formula & space group & case & functional & remark & result \\
\hline
CoGe$_2$Y & Cmcm, #63 & relaxed using the r2SCAN functional, c the shortest axis and b the longest & r²SCAN + Boltzmann transport with a constant relaxation time & this method missed its lab check on Hall coefficients for a constant mean free path; so anisotropic that a polycrystal's value can lie far from the mean & ordinary weak-field Hall coefficient at 295 K (negative if electron-like) (field along a) 3.01 ×10⁻¹⁰ m³/C; ordinary weak-field Hall coefficient at 295 K (negative if electron-like) (field along b) 0.596 ×10⁻¹⁰ m³/C; ordinary weak-field Hall coefficient at 295 K (negative if electron-like) (field along c) 1.43 ×10⁻¹⁰ m³/C; ordinary weak-field Hall coefficient at 295 K (negative if electron-like) (averaged over directions) 1.68 ×10⁻¹⁰ m³/C \\
SiO$_2$(101) (α-cristobalite) with a surface F density of 4.9 nm⁻² & - & recoil ejection of O from the surface, kick 25° from the outward normal at a random open azimuth to the O atom, which has 2 O-Si bonds to the surface and lies 1.42 Å below the highest atom, 1.63 nm² cell at 0 K & RPBE on r²SCAN geometries & not checked against measurements & frozen-atom removal energy (to take neutral O far away with every atom frozen) 8.74 eV \\
beta-Si3N4 & P63/m & Pt on Si's site, net spin 1 μB at charge -1 and 0 μB at charge -2 & DFT-HSE06 & the spin is unsure; such barriers missed their lab check, and real ones can be far lower & classical capture barrier from the configuration-coordinate curves (electron capture at charge -1) 1.75 eV; Marcus capture barrier (electron capture at charge -1) 0.82 eV; Marcus capture barrier (hole capture at charge -2) 1.60 eV \\
gas-phase DEA reaction TaO(NH$_2$) + e⁻ → Ta(NH$_2$)⁻ + O & - & - & PBE0-D3(BJ)//ωB97X-D3(BJ) & not checked against measurements & thermochemical threshold energy at 0 K 7.62 eV \\
wurtzite-type AlN with zinc substituted on 8.33% and silicon on 8.33% of the cation sites & - & (0001) film, biaxial strain ε = -2%, one Al$_{40}$Zn$_4$Si$_4$N$_{48}$ quasirandom cell, lowest-lying unconstrained +P to −P path found, 48 f.u. & HSE06 on r²SCAN+rVV10 geometries & not checked against measurements & switching barrier 90.4 meV per formula unit \\
aqueous In(OH)$_2$(H$_2$O)-OIn(OH)$_2$(H$_2$O) + OH⁻ reaction (In–O cleavage, In$_2$O$_3$ cluster model) & - & 3 more waters included explicitly, 1 mol dm⁻³ etchant, proceeds by hydrolysis & ωB97M-V/SMD//B3LYP-D4 & this method missed its lab check; includes the metal's uptake of water; the metal may hold too few waters; forms with a further bridge, which can be much lower, were left out & Gibbs energy of the reactant complex relative to the separated reactants (25 °C) -62.7 kJ/mol; Gibbs energy of the transition state relative to the separated reactants (In-O breaks, 25 °C) -36.1 kJ/mol; Gibbs energy of the product complex relative to the separated reactants (25 °C) -39.2 kJ/mol \\
Co & P6$_3$/mmc, #194 & random distribution of P on the Co sublattice, 6.2 per 100 host sites, ferromagnetic initial configuration & r²SCAN on PBEsol geometries & this functional tends to overestimate metals' moments & mean size of an atom's magnetic moment 1.61 μB; largest size of an atom's magnetic moment 1.84 μB \\
Al(CH3)2Cl/Cu(111) (clean surface) & - & undissociated, 1.14 molecules/nm² & r²SCAN+rVV10 & - & deformation energy of the surface 0.04 eV; deformation energy of the adsorbate 0.68 eV; interaction energy of the deformed adsorbate and surface -2.02 eV; nonlocal dispersion term of the adsorption energy -0.47 eV \\
a free-standing (101) film of 6 cation layers cut from rutile (P42/mnm) TiO2 & - & 2×1 cell, with 5 H2O taken up on each face per 50 Å² cell & r²SCAN+rVV10 & not checked against measurements; some molecules are loosely bound and turn easily; sensitive to the arrangement of H & mean bond length of OH bound to 2 cations (at the face with the lower vacuum level) 2.02 Å; mean Bader charge of OH bound to 2 cations (at the face with the lower vacuum level) -0.62 e; mean Bader charge of H2O bound to no cations (at the face with the lower vacuum level) 0.02 e; mean bond length of H2O bound to 1 cation (at the face with the lower vacuum level) 2.18 Å; mean Bader charge of H2O bound to 1 cation (at the face with the lower vacuum level) 0.02 e \\
baddeleyite-type HfO$_2$ & - & substitutional nitrogen impurity at the oxygen site (N$_{\mathrm{O}}$), O_3c site, defect charge -1, N$_{def}$ = 1×10²⁰ cm⁻³, scattering by carriers omitted, directional average & r²SCAN + T-matrix and Boltzmann transport & this method missed its lab check on dopants that give free carriers; the host's anharmonic force constants fit less well than usual & lattice thermal conductivity at 300 K (with only the defect's mass change) 13.0 W/(m K) \\
a shorted capacitor of wurtzite Al0.67Sc0.33N (0001) between W-ended WN(0001) electrodes & - & 8 cation planes thick, ordered alloy with zigzag chains of the rarer cation, NiAs-type WN strained to fit the film, abrupt single-domain model & PBEsol on r²SCAN+rVV10 geometries & not checked against measurements & out-of-plane electric field in the film (negative if it opposes the polarization) 4.8 MV/cm \\
gaseous MoCpH & - & name: (cyclopentadienyl)hydridomolybdenum & ωB97M-V without VV10//ωB97X-D3(BJ) & not checked against measurements; a ground state's spin is unsure & mean static electronic polarizability 14.2 Å³ \\